First-principles data

r²SCAN ΔSCF on r²SCAN+rVV10 geometries run on a-InGaZnO4 with OH coverage of 6.9 nm⁻², Cl atom (bonded to Si; one of 2 alike) of intact adsorbed Si2Cl6, adsorbate coverage of 0.86 per nm² (remark: its lab check passed, but had no case like this; one small patch, and a learned potential made the glass; the surface is metastable, as it has a lower form; at best metastable, as a reacted form is lower; a bond of the surface opens) finished: Cl 2p3/2 XPS binding energy referred to the vacuum level of the surface before adsorption and calibrated to a single measured peak = 204.52 eV
PBEsol ΔSCF on r²SCAN+rVV10 geometries run on bare NiAl(110), Cl atom (bonded to Al and 2 Ni of the surface) of reacted SnCl4 (split into Cl3Sn (on Al and Ni) and Cl (on Al and Ni)), coverage 1.08 per nm² (remark: its lab check passed, but had no case like this; other products may be lower) finished: Cl 2p3/2 core-level binding energy relative to EF (calibrated against one experimental peak) = 198.96 eV
r²SCAN ΔSCF on r²SCAN+rVV10 geometries run on pristine NiSi(010) in the Pnma setting with b as the smallest lattice parameter, Cl atom (bonded to Mo, and to Si of the surface; one of 2 alike) of intact adsorbed MoCl5, adsorbate coverage of 0.89 per nm² (remark: its lab check passed, but had no case like this; the thin slab distorts; the surface is metastable, as it has a lower form; partly dissociated, with a bond stretched by over 18%; at best metastable, as a reacted form is lower) finished: Cl 2p3/2 core-level binding energy relative to EF (calibrated against one experimental peak) = 199.04 eV
r²SCAN ΔSCF on r²SCAN+rVV10 geometries run on amorphous SiO2 with 4.1 Si-CH3 per nm², Cl atom (bonded to Si of the surface) of reacted ZrCl4 (split into Cl3Zr (on O) and Cl (on Si)), coverage 0.69 per nm² (remark: its lab check passed, but had no case like this; one small patch, and a learned potential made the glass; other products may be lower) finished: Cl 2p3/2 XPS binding energy referred to the vacuum level of the surface before adsorption and calibrated to a single measured peak = 204.70 eV